Simulation summary

La2Cu2O5 (Pbam), -1.6% biaxial strain in the (100) plane; r2SCAN meta-GGA; longest distance from Cu to its first shell of neighbours: 1.960 Å; strain normal to the (100) plane: 2.073 %